compound	space group	case	theory	electron affinity [eV]
Al2NP	R3m	(11-20) surface, 3.5 Å film	PBE+D3(BJ)	3.21